Crystal  Space group  Case  Functional  Remark  Result
Nb2W5 intermetallic  R-3m  +0.5% (0001) biaxial strain  vdW-DF3-opt2  -  density of states within about 0.2 eV of the Fermi level 0.401 states/eV per atom; energy relative to the unstrained cell 0.758 meV/atom; mean in-plane stress, positive in tension 2.083 GPa
W3Mo5  C2  on the lattice of Ta3Mo5  r²SCAN  -  electron-phonon coupling constant λ 0.366; electrons' mean free path at 300 K 13.25 nm
SnBeGe2P4  I-4  -  HISS  -  calculated band gap 0.00 eV
ordered CaCu2Te1.5Se0.5  Cm  pressure: 1.5 GPa  HSE06  without LO-TO splitting  highest zone-center phonon frequency 211 cm⁻¹
barium aluminum niobium oxide (Ba2AlNbO6)  Fm-3m  +2% uniaxial deformation along [111]  MACE-MPA-0 (machine-learned potential)  -  energy relative to the unstrained cell 4.519 meV/atom; uniaxial stress, positive in tension 5.467 GPa
Sn3Ge8Si  P3m1  applied [11-20]–[0001] shear of +6.75%  GFN1-xTB (tight binding)  -  lowest optical phonon at the zone centre (negative if imaginary) 24.04 cm⁻¹
Ag2GeS2Te  Cmc2_1  -  r²SCAN  without LO-TO splitting  highest zone-center phonon frequency 393 cm⁻¹
scandium tantalum oxide (Sc3TaO)  Pm-3m  -  r²SCAN  -  volume 17.3 Å³ per atom